First-principles data

r2SCAN with HSE06 band edges gives the Si_Al defect in ZnAlPSe (#160) a N_unpaired (q = +1) of 0.00, a N_unpaired (q = 0) of 1 and a N_unpaired (q = -1) of 0.00.

r2SCAN meta-GGA gives half-Heusler NbFeSb(111) (top layer Nb, then Fe, from the bulk band edges) an EA of 2.8 eV.

r2SCAN with HSE06 band edges gives Sr vacancy in Sr2ZnSi2O7 (P-421m) (remark: further charges may be stable) an emission bandwidth at room temperature for electron capture by a center of charge -1 of 0.81 eV.

r2SCAN with HSE06 band edges predicts that interstitial As in Al7BN8 (Cm) has a FWHM at room temperature of the luminescence from hole capture by a centre of charge 0 of 0.69 eV.

PBE0 gives F on O's site next to a vacancy of O in α-quartz GeO2 (P3121) (remark: F_O–v_O(+3) may not be converged) a (3+/+) thermodynamic transition level above the valence band edge of 2.49 eV.

r2SCAN meta-GGA gives a single zinc impurity atom in eta-AuSn4 (#68) (remark: it replaces Sn) an enthalpy of solution at saturation of 0.23 eV and a ΔV on adding the solute of -10.5 Å³ per solute atom.

r2SCAN with HSE06 band edges predicts that O on N's site in BaSiN2 (Cmce) (site 8f at 0 0.1 0.42) has a (+/−) thermodynamic transition level above the valence band edge of 3.18 eV and a (+/−) thermodynamic transition level below the conduction band edge of 0.94 eV.

r2SCAN with HSE06 band edges predicts that the Ba_Rb defect in KTP-type RbTiO(PO4) (on the 4a site, fractional coordinates 0.12, 0.78, 0.25) (remark: further charges may be stable) has a N_unpaired (q = +1) of 0.00 and a N_unpaired (q = 0) of 1.

r2SCAN with HSE06 band edges gives the F_O defect in T-YTaO4 a N_unpaired (q = +1) of 0.00, a N_unpaired (q = 0) of 1 and a N_unpaired (q = -1) of 0.00.

r2SCAN with HSE06 band edges gives the Ca_Al defect in brownmillerite Ca2Al2O5 (on the 4a site, fractional coordinates 0, 0, 0.49) (remark: further charges may be stable) an emission bandwidth at room temperature for electron capture by a center of charge 0 of 0.81 eV.

r2SCAN meta-GGA gives the (001) surface of EuCuIn4 (Cmcm) (ending in half a plane of EuCuIn over In) an E_surf of 0.8 J/m2.

HSE06 hybrid DFT predicts that half-Heusler YPdSb(100) (top layer Pd, then YSb, from the bulk band edges) has an EA of 3.3 eV.

r2SCAN meta-GGA gives the (100) surface of K2Y4Cu4Se9 (C2/m) (ending in half a plane of Se over K, from the bulk band edges) an EA of 3.3 eV.

r2SCAN+rVV10 predicts that the (11-20) surface of La3HfBi5 (P63/mcm) (ending in Bi over 2 La) has an outward displacement of the outermost Bi atoms relative to the slab centre of -0.07 Å.

r2SCAN meta-GGA gives the (10-11) surface of V3Cr3Ga2 (R32) (ending in half a plane of V over VCrGa) an outward displacement of the outermost V atoms relative to the slab centre of -0.05 Å.

r2SCAN with HSE06 band edges gives N on S's site in HfS2 (Fd-3m) (in the growth that favours it most) a formation energy (charge +2, Fermi level at VBM) of 1.50 eV and a formation energy (charge -1, Fermi level at VBM) of 2.12 eV.

r2SCAN+rVV10 with HSE06 band edges gives the S_i defect in mercury cadmium sulfide HgCdS2 (#31) (under the most favorable growth conditions for the defect) (remark: further charges may be stable) a defect formation energy at mid-gap of 1.24 eV.

r2SCAN meta-GGA gives the (0001) surface of BaCaAu2In2 (P-3m1) (ending in half a plane of Ba over AuIn) an isotropic part of the surface stress tensor (positive for tension) of 0.0 N/m.

r2SCAN+rVV10 with HSE06 band edges gives the V_Ge defect in LaInGeS4 (#4) a N_unpaired (q = +4) of 0.00, a N_unpaired (q = 0) of 0.00, a N_unpaired (q = -1) of 1 and a N_unpaired (q = -2) of 0.00.

r2SCAN+U predicts that the (10-2) surface of BaFe2(SeO3)4 (P2/c) (ending in half a plane of Fe over Se, from the bulk band edges) has an EA of 3.8 eV.

r2SCAN+rVV10 predicts that a randomly mixed alloy of CuGaTeSe (#122) has a mixing enthalpy of 19.2 meV/atom, a regular solution parameter Ω of 0.154 eV per shared site, a density ρ of 5.85 g/cc and a relative volume of mixing ΔV_mix/V_Vegard of 0.1 %.

r2SCAN with HSE06 band edges predicts that the Pm_Zn defect in ZnSeO3 (#62) (under the most favorable growth conditions for the defect) has a formation energy (charge +1, Fermi level at VBM) of -0.38 eV, a formation energy (charge 0, Fermi level at VBM) of 3.46 eV and a formation energy (charge -1, Fermi level at VBM) of 6.04 eV.

HSE06 hybrid DFT predicts that the (01-11) surface plane of Dy2O2(CN2) (#164) (top layer O, then N, from the bulk band edges) (remark: 4f levels left out) has an EA of 1.2 eV.

r2SCAN meta-GGA gives the neutral V_Te defect in Sc7Si2Te2 (#44) (Wyck. 2b, frac. coords. 0 0.5 0.76, Te-rich environment) an E_f of 3.9 eV.